Within r²SCAN, YPdPb (P6̄2m) is found to have a K_0 of 92 GPa.

Within r²SCAN, V6GaC4 (Cmcm) is found to have a K_0 of 242 GPa.

NbCuGe (P4/nmm) was studied in r²SCAN, where its K_0 equals 179 GPa.

Within r2SCAN+rVV10, TlGe3SbTe5 (R3m) is found to have a K_0 of 38 GPa.

Cu2HgSiS4 (I-42m) was studied in r²SCAN, where its K_0 equals 81 GPa.

Bi₄TeSe₂ (R3̄m) was studied in r2SCAN+D4, where its K_0 equals 35 GPa.

Within r²SCAN, Hf₃SnO₈ (P1) is found to have a K_0 of 215 GPa.

CuZn2InSe4 (I-42m) was studied in r²SCAN, where its K_0 equals 63 GPa.

Within r2SCAN+U, Na2CuFeO4 (P2/m) is found to have a K_0 of 127 GPa.

Zr₃Fe₄Si₄ (Immm) was studied in r²SCAN, where its K_0 equals 152 GPa.

Within r²SCAN, WRu₄Ga₃ (Im3̄m) is found to have a K_0 of 257 GPa.

Within r2SCAN+rVV10, Sn₂Sb₂Se₅ (P3̄m1) is found to have a K_0 of 40 GPa.

Within r²SCAN, ScNi5 (P6/mmm) is found to have a K_0 of 177 GPa.

Within r2SCAN+rVV10, Hg3CrO6 (P-1) is found to have a K_0 of 52 GPa.

Within r2SCAN+rVV10, orthorhombic calcium bismuth niobate is found to have a K_0 of 83 GPa.

Within r2SCAN+rVV10, FeB-type hafnium monosilicide (Pnma) is found to have a K_0 of 162 GPa.

ordered ZnSn₀.₅Ge₀.₅N₂ (I4̄) was studied in r²SCAN, where its K_0 equals 168 GPa.

Within r²SCAN, Sc₆CoRu₅ (Immm) is found to have a K_0 of 137 GPa.

Within r²SCAN, LiLaSe₂ (R3̄m) is found to have a K_0 of 38 GPa.

Within r2SCAN+rVV10, SrPtSb₂ (Cmcm) is found to have a K_0 of 71 GPa.

BaLaSmCuO₅ (Cmmm) was studied in r2SCAN+rVV10, where its K_0 equals 136 GPa.

Ba5Cr5O14 (P-3m1) was studied in r2SCAN+U, where its K_0 equals 110 GPa.

Within GGA-PBEsol, AcMgPb (I4/mmm) is found to have a K_0 of 45 GPa.

Within r²SCAN, lanthanum cobalt oxyphosphide (P4/nmm) is found to have a K_0 of 108 GPa.